- amorphous InGaZnO4 of low density (5.24 g/cm³), O atom (bonded to 2 Ga and 1 Zn at 1.81 to 1.93 Å), defect-free, quenched sample 2: LAK on r2SCAN geometries (remark: such values missed their lab check; a learned potential made the glass) quadrupole coupling C_Q of ¹⁷O 5.02 MHz
- NH adsorbed on α-quartz SiO2(0001) with 9.7 geminal silanols per nm², coverage 0.70 per nm², intact: r2SCAN+rVV10 (remark: this method missed its lab check; at best metastable, as a reacted form is lower in r2SCAN+rVV10) adsorption energy (negative if bound) -0.35 eV